{"formula": "SiBr2* dissociation to SiBr* and Br* on C54-phase TiSi2(131) with mixed Si/Ti termination (indexed with a < b < c)", "xc": "harmonic transition-state theory on rev-vdW-DF2", "remark": "this method missed its lab check on barriers; a lower minimum than the products' lies just after the saddle; no saddle, as the path falls straight to the products; a reactant or product has no intact minimum", "log10 of the reverse rate constant in s⁻¹ at 300 °C, per site at unit coverages": 13.1}
{"formula": "amorphous In-Ga oxide (In:Ga = 1:5)", "case": "Ga atom (neighbours O at 1.88, 1.89, 1.89, 1.93 and 2.06 Å; nearest metal Ga at 2.97 Å; 4.84 Å from the defect) at an O vacancy (charge +1; the missing O was bonded to 3 Ga; nearest metals Ga at 1.8 Å, Ga at 2.2 Å, Ga at 2.4 Å, Ga at 3.4 Å and Ga at 3.5 Å)", "xc": "HSE06 on r2SCAN geometries", "remark": "a learned potential made the glass; this form is never the stable one in HSE06", "local s spin magnetization inside the PAW sphere [electrons]": 0.001, "α minus β p-electron population in the atom's PAW sphere [electrons]": 0.001, "on-site d spin population (PAW sphere) [electrons]": 0.001}
{"formula": "gaseous SnMe3(OSiH3)", "case": "name: trimethyl(siloxo)tin", "xc": "B2GP-PLYP-D3(BJ)//ωB97X-D3(BJ)", "remark": "not checked against measurements", "first vertical ionization energy [eV]": 9.86, "AIE [eV]": 8.88}
{"formula": "clean tungsten (110) surface", "case": "reaction C4H9* + H2 → C4H10 + H* at a full inhibitor layer of butanethiol (bound by BuSH → C4H9* + S* + ½ H2; 2.7 per nm²), 1.48 nm² cell", "xc": "optB88-vdW//r2SCAN+rVV10", "remark": "r2SCAN+rVV10 missed its lab check on layers' densities and losses", "energy change of reaction from isolated reactants to adsorbed products [eV]": -0.98, "reaction energy between isolated reactants and isolated products [eV]": -0.35, "product desorption energy [eV]": 0.63}
{"formula": "aqueous [Bi(HO2)(OH)(H2O)3]⁺", "case": "roughly square pyramidal, singlet, ligand bound by 1 O, protonated at O; ligand, in any protonation state: peroxide", "xc": "ωB97M-V/SMD//B3LYP-D4 with no outer waters", "Wiberg index of the bismuth–oxygen bond to the ligand": 0.55, "bond order between bismuth and coordinated OH⁻ from Wiberg analysis": 0.72, "lowest Bi–H2O bond order (Wiberg)": 0.16, "maximum Bi–OH₂ Wiberg bond index": 0.26}
{"formula": "gaseous ZnMe(OEt)", "case": "name: ethoxo(methyl)zinc", "xc": "CCSD(T)//ωB97X-D3(BJ)", "remark": "not checked against measurements", "first vertical ionization energy [eV]": 9.44, "AIE [eV]": 9.08}
{"formula": "the reaction Ru(chd)(CO)3* → Ru(CO)3* + chd* on Ru(0001) precovered with 5.0 O per nm²", "case": "1.59 nm² cell, chd: 1,3-cyclohexadiene", "xc": "harmonic transition-state theory on optB88-vdW//rev-vdW-DF2", "remark": "the same calculation in rev-vdW-DF2 missed its lab check on clean surfaces' barriers; the path may rise further; only an estimate, as no saddle converged; may be too fast, as any rise to the separated fragments isn't counted", "log10 of the rate constant of the forward reaction in s⁻¹ at 200 °C": -12.9, "log10 of the rate constant of the forward reaction in s⁻¹ at 300 °C": -8.0, "log10 of the rate constant of the forward reaction in s⁻¹ at 400 °C": -4.6}
{"formula": "the gas-phase reaction H2O2 → H2 + O2", "xc": "PBE0-D3(BJ)", "remark": "not checked against measurements", "reaction enthalpy ΔrH at T = 298 K [kJ mol⁻¹]": 117.3, "ΔrS(298 K, 1 bar) [J/(mol K)]": 103}